Computed values

According to DFT (PBE), NaLaAsI (No. 123) has a single-crystal elastic constant C33 of 62.57 GPa, a single-crystal elastic constant C44 of 12.70 GPa, a Poisson's ratio (Hill) of 0.259, a longitudinal acoustic velocity (polycrystalline average) of 3.769 km/s, a speed of sound (shear waves, polycrystal) of 2.151 km/s and a θD from elastic constants of 225.0 K.